First-principles data

formula, symmetry, theory, V/N [Å³/atom]
CaMgTi2O6, R3, SOGGA, 10.9
TaTiSi, I4/mmm, r2SCAN, 15.5